1. wurtzite AlN (P63mc), Re on Al's site, charge +4, atom: Al with 4 N at 1.85 to 2.07 Å, 3.2 Å from the defect: r2SCAN ΔSCF (remark: such values missed their lab check, which had only other elements) Al 2p core-electron binding energy shift (ΔCEBE) relative to the pristine lattice 2.17 eV, initial-state component of the aluminum 2p XPS chemical shift, referenced to the defect-free host 2.21 eV, final-state contribution to the Al 2p core-level shift relative to the perfect crystal -0.04 eV
2. Al₂O₃/cation-terminated In₀.₅Ga₀.₅As(001), Al atom (bonded to 5 O at 1.83 to 1.95 Å and 1 F at 2.10 Å; bonded to the added F; 2.3 Å into the amorphous Al2O3 from the interface) at a Ga dangling bond (backed by two As and one O) with added F (charge 0; at the interface) in a stack: HSE06 ΔSCF (remark: atoms' shifts narrowly missed their lab check; one small model of the interface; the alloy is an ordered stand-in; the frozen core made Al's shifts 12% off in test molecules) defect-induced shift in the Al 2p binding energy of the same atom 0.03 eV